DFT results

ordered Cs0.6Rb0.4I (space group C2/m) by HISS → calculated bandgap 5.19 eV
Co3W, thin film exposing the (100) face, about 8 Å thick ({0001} on the underlying hexagonal axes), with Ir for the outermost Co by HISS → calculated bandgap 0.00 eV
SrAu2Ga (space group P63/mmc), (10-10) surface, 11.7 Å film by HSE → calculated bandgap 0.00 eV
PdIn2, (111) film, about 7 Å thick, with Cd for the outermost In by rVV10 → calculated bandgap 0.00 eV
(0001) Cs2I6Th surface (space group P-3m1), 20.5 Å film by HSE → calculated bandgap 4.12 eV
Pt3Sr2Zn6, thin film exposing the (10-10) face, about 13 Å thick (on the ordered crystal's own axes) by HSE → calculated bandgap 0.00 eV
(100) O2Pb surface (space group Pnma), 4.1 Å film by HSEsol+SOC → calculated bandgap 1.12 eV [observed: bulk O2Pb (β, P42/mnm): optical gap 1.7 eV]
(11-20) CNNb2 surface (space group P-6m2), 7.5 Å film by HSE → calculated bandgap 0.00 eV